Computed values

DFT-PBEsol run on GaAsO4 (#65) (remark: doubtful) finished: mean high-frequency relative permittivity = 4.714, isotropically averaged refractive index n(λ → ∞) = 2.171